r²SCAN run on Ag3PdF7 (silver palladium fluoride) [Cm] finished: rms displacement at 298 K (Ag, a) = 0.127 Å, rms displacement at 298 K (Ag, b) = 0.172 Å, rms displacement at 298 K (Ag, c) = 0.145 Å, rms displacement at 298 K (Pd, a) = 0.103 Å, rms displacement at 298 K (Pd, b) = 0.103 Å, rms displacement at 298 K (Pd, c) = 0.112 Å